compound  space group  theory  result
BeHfSi  P6_3/mmc, no. 194  r2SCAN+rVV10  largest plasma energy ħω_p along any direction 2.84 eV
LaZrIr  P4/nmm  r2SCAN+D4  largest plasma energy ħω_p along any direction 4.87 eV; resistivity × mean free path (ρλ) 10.9 10⁻¹⁶ Ω m²; minimum ρλ over the transport axes 10.0 10⁻¹⁶ Ω m²; resistivity × electron MFP, worst axis 11.4 10⁻¹⁶ Ω m²
W6NdTe8  R-3, no. 148  r2SCAN+rVV10  largest plasma energy ħω_p along any direction 1.83 eV; difference between the maximum and minimum plasma frequencies 0.78 eV
TlHgBa3  Cmcm, no. 63  r2SCAN+rVV10  largest plasma energy ħω_p along any direction 3.02 eV
AlB2-type HfB2  P6/mmm, no. 191  r2SCAN+rVV10  largest plasma energy ħω_p along any direction 4.73 eV
PtZrLa  P4/nmm, no. 129  r2SCAN+D4  largest plasma energy ħω_p along any direction 4.38 eV; resistivity × mean free path (ρλ) 13.7 10⁻¹⁶ Ω m²; minimum ρλ over the transport axes 12.6 10⁻¹⁶ Ω m²; resistivity × electron MFP, worst axis 14.4 10⁻¹⁶ Ω m²